Simulation summary

Calculations on the originally adsorbate-free (001) facet of anatase TiO2 after an uptake of 7.0 HCl per nm² (surface unit cell of 1.28 nm²) with r2SCAN+rVV10 (remark: a rebuilt layer, which a real surface needn't reach; the starting surface has a lower form) yield a ⟨q_Bader⟩, added Cl, CN_H = 1 of -0.38 e and a mean length of the Cl-H bonds formed by added Cl with H coordination number 1 of 1.309 Å.
Calculations on initially bare GaAs(110), after adsorbing 8.9 F per nm² (1.35 nm² cell) with r2SCAN+rVV10 (remark: a rebuilt layer, which a real surface needn't reach) yield an average Bader partial charge on added F with 2-fold Ga coordination and at least one bonded Ga more than 0.6 Å above it of -0.78 e and a mean bonded F–Ga interatomic distance for introduced fluorine (coordinated by 2 Ga, at least one exceeding its height by more than 0.6 Å) of 1.924 Å.
With r2SCAN+rVV10, we obtain for diamond(111), with one H on each top C atom, after adsorbing 1.1 O per nm² (0.88 nm² cell) a mean QTAIM charge of added O bound to 1 C and 1 H of -1.12 e, a mean length of the O–C bonds of added O bonded to 1 C and 1 H of 1.436 Å and an O–H bond length averaged over added O with 1 C and 1 H neighbours of 0.962 Å.
Calculations on the clean Pd(100) surface after uptake of 13.2 Cl atoms/nm² (surface unit cell of 1.21 nm²) with r2SCAN+rVV10 (remark: a rebuilt layer, which a real surface needn't reach; its electronic state is in doubt; r2SCAN+rVV10's magnetism here may be an artefact) yield an average Bader partial charge on added Cl with 2-fold Pd coordination and at least one bonded Pd more than 0.6 Å above it of -0.38 e and a mean bonded Cl–Pd interatomic distance for introduced chlorine (coordinated by 2 Pd, at least one exceeding its height by more than 0.6 Å) of 2.346 Å.
With r2SCAN+rVV10, we obtain for fluorinated rutile GeO2(110), with 5.6 terminal F and 5.6 bridging F per nm², after adsorbing 0.9 HF per nm² (1.07 nm² cell) (remark: sensitive to the slab's thickness) a ⟨q_Bader⟩, added H, CN_F = 1 of 0.74 e and a mean length of the H-F bonds formed by added H with F coordination number 1 of 0.930 Å.
With r2SCAN+rVV10, we obtain for C54-TiSi2(001), restructured from the clean surface, after adsorbing 7.7 I per nm² (surface unit cell of 1.57 nm²) (remark: a rebuilt layer, which a real surface needn't reach) a ⟨q_Bader⟩, added I, CN_Ti = 1 of -0.45 e and a mean length of the I-Ti bonds formed by added I with Ti coordination number 1 of 2.703 Å.
With r2SCAN+rVV10, we obtain for 4H-SiC(000-1) with each top C singly capped by H, 6.1 H per nm² of which are replaced by Br (surface unit cell of 0.98 nm²) (remark: on the hexagonally stacked one of this polytype's two terraces) a ⟨q_Bader⟩, added Br, CN_C = 1 of -0.14 e and a mean length of the Br-C bonds formed by added Br with C coordination number 1 of 1.994 Å.